ωB97M-V//ωB97X-D3(BJ) gives gaseous TiCl3(NEtMe) (name: trichloro(ethylmethylamido)titanium) a N 2p share of the orbital emptied by vertical ionization of 56 %, a Ti 3d share of the orbital emptied by vertical ionization of 12 %, a Cl 3p share of the orbital emptied by vertical ionization of 11 %, a H 1s share of the orbital emptied by vertical ionization of 11 %, a C 2p share of the orbital emptied by vertical ionization of 7 % and a root-mean-square radius of the orbital emptied by vertical ionization of 1.8 Å.

ωB97M-V//ωB97X-D3(BJ) predicts that gaseous GaCl2(Me-amd) (name: dichloro(N,N'-dimethylacetamidinato)gallium) has a N 2p share of the orbital emptied by vertical ionization of 86 %, a H 1s share of the orbital emptied by vertical ionization of 10 % and a root-mean-square radius of the orbital emptied by vertical ionization of 1.8 Å.

ωB97M-V//ωB97X-D3(BJ) predicts that gaseous WF5(NH2) (name: amidopentafluorotungsten) has a N 2p share of the orbital emptied by vertical ionization of 75 %, a F 2p share of the orbital emptied by vertical ionization of 14 %, a W 5d share of the orbital emptied by vertical ionization of 10 % and a root-mean-square radius of the orbital emptied by vertical ionization of 1.4 Å.

ωB97M-V//ωB97X-D3(BJ) predicts that gaseous AsH2(NHtBu) (name: (tert-butylamino)arsine) has a N 2p share of the orbital emptied by vertical ionization of 71 %, a C 2p share of the orbital emptied by vertical ionization of 11 %, a H 1s share of the orbital emptied by vertical ionization of 10 % and a root-mean-square radius of the orbital emptied by vertical ionization of 1.6 Å.